Simulation summary

AgCuHgSiTe4 [I-4]; r2SCAN+rVV10; calculated E_gap 0.62 eV
aluminum molybdenum oxide Al2Mo3O8 [P6_3mc]; r2SCAN; calculated E_gap 0.31 eV
WAs6O12 [R-3]; HSE06; calculated E_gap 3.01 eV
Ge3Se2S [P2_1/m]; r2SCAN+rVV10; calculated E_gap 0.00 eV
KPbTiTaO6 [R3m]; HSE06; calculated E_gap 3.79 eV
RaAu2SnS4 [I222]; r2SCAN; calculated E_gap 1.31 eV
HgCd3GeTe6 [P2_1]; HSE06; calculated E_gap 1.33 eV
Sr4Sb2Se [Cc]; HSE06; calculated E_gap 1.74 eV
RaTiO3 [R3m]; HSE06; calculated E_gap 4.41 eV
iron germanide Fe7Ge [Im-3m]; r2SCAN; calculated E_gap 0.00 eV
MgSi10N14 [P2_1/m]; HSE06; calculated E_gap 3.68 eV
calcium tin sulfide CaSn2S2 [P-3m1]; HSE06; calculated E_gap 0.90 eV
Si; r2SCAN; calculated E_gap 0.77 eV [measured: band gap 1.12 eV (adamantine, 300 K)]
protactinium cobalt germanide PaCoGe [F-43m]; r2SCAN; calculated E_gap 0.19 eV
manganese tantalum oxide Mn3Ta2O8 [I4_1/a]; HSE06; calculated E_gap 3.71 eV
ZnSnP2 [P-4m2]; DD-r2SCANH with spin-orbit coupling; calculated E_gap 1.28 eV [measured: ZnSnP2 (chalcopyrite, I-42d): band gap 1.45 eV (300 K, direct, undoped)]
PbLaBi3Si3O13 [P6_3]; HSE06; calculated E_gap 5.10 eV
GaN [P63cm]; r2SCAN; calculated E_gap 1.95 eV [measured: GaN (wurtzite, P63mc): band gap 3.42 eV]
Ti2FeNiSn2 intermetallic [P-4m2]; r2SCAN; calculated E_gap 0.00 eV
CaLaNb2O3N3 [Pm]; HSE06; calculated E_gap 2.75 eV
PKU-5 (Al4B6O15); HSE06; calculated E_gap 7.77 eV
Ba7Cd2Zn4Hf4O21 [C2/m]; DD-RSH-CAM with spin-orbit coupling; calculated E_gap 3.62 eV
ordered ZnGe0.5Si0.5N2 [I-4]; HSE06; calculated E_gap 3.98 eV
MgHgSe2 [I-42d]; HSE06; calculated E_gap 1.65 eV
MgSi2P2Cl2 [R-3m]; HSE06; calculated E_gap 2.10 eV
zinc titanium oxide Zn2TiO4 [Imma]; r2SCANh; calculated E_gap 2.82 eV [measured: Zn2TiO4 (cubic inverse spinel, Fd-3m): optical gap 3.44 eV (direct Tauc plot, phase assigned within multiphase powder, diffuse reflectance Tauc plot)]
Ca2Ge3Cl2F12 [P1]; HSE06; calculated E_gap 4.92 eV
GeB4O8 [C2]; HSE06; calculated E_gap 7.54 eV
CsRbCd2Br6 [R32]; HSE06; calculated E_gap 2.25 eV
barium gallium tin oxide BaGa2SnO6 [C2/m]; HSE06; calculated E_gap 4.83 eV
Ca7Pb6La2Ge6Si3O34 [Pm]; DD-RSH-CAM with spin-orbit coupling; calculated E_gap 5.12 eV
SrB2O4 [P2_1/c]; G0W0 with spin-orbit coupling; calculated E_gap 9.50 eV